Computed values

With HSE06 with spin–orbit coupling, we obtain for n-type carriers in orthorhombic BaGe2Li (No. 62) a Seebeck coefficient S at room temperature and doping concentration 1e+18 cm⁻³ of 1 uV/K, a Seebeck coefficient S at room temperature and doping concentration 1e+19 cm⁻³ of 1 uV/K, a Seebeck coefficient S at room temperature and doping concentration 1e+20 cm⁻³ of 1 uV/K and a Seebeck coefficient S at room temperature and doping concentration 1e+21 cm⁻³ of 3 uV/K.
Calculations on holes in La2SiO4(CN2) (P21/c) with HSE06 with spin–orbit coupling yield a Seebeck coefficient S at room temperature and doping concentration 1e+18 cm⁻³ of 668 uV/K, a Seebeck coefficient S at room temperature and doping concentration 1e+19 cm⁻³ of 470 uV/K, a Seebeck coefficient S at room temperature and doping concentration 1e+20 cm⁻³ of 276 uV/K and a Seebeck coefficient S at room temperature and doping concentration 1e+21 cm⁻³ of 100 uV/K.